ωB97M-V//ωB97X-D3(BJ) run on gaseous BeCl2, name: beryllium dichloride (remark: not checked against measurements) finished: vertical ionization energy = 12.19 eV, adiabatic ionization energy = 12.14 eV, adiabatic electron affinity = 0.17 eV, anion vertical detachment energy = 1.18 eV
PBE0-D3(BJ)//ωB97X-D3(BJ) run on gaseous As(vinyl), name: vinylarsenic (remark: not checked against measurements) finished: vertical ionization energy = 8.36 eV, adiabatic ionization energy = 8.30 eV, vertical electron affinity = 0.95 eV, adiabatic electron affinity = 1.03 eV, anion vertical detachment energy = 1.04 eV